Simulation summary

| Crystal | Symmetry | Method | Result |
|---|---|---|---|
| tetragonal Al-V-Cr-Mn compound Al₆VCrMn₈ | No. 139 | PET-OMat-S (machine-learned potential) | c44 104.5 GPa; Poisson's ratio ν_H in the Hill approximation 0.274; polycrystalline longitudinal sound velocity 6.345 km s⁻¹; aggregate shear-wave velocity V_S 3.542 km s⁻¹; θ_D^el 507.0 K |
| GaInN2 | P-3m1 | SCAN+rVV10 | average volume per atom 13 Å³/atom |